Simulation summary

According to r2SCANh, NaGaTe2 (I4/mcm) has a volume per atom of 29.1 A^3/atom.

According to r2SCAN, SrAuIn3 (I4mm) has a formation enthalpy of -0.56 eV per atom.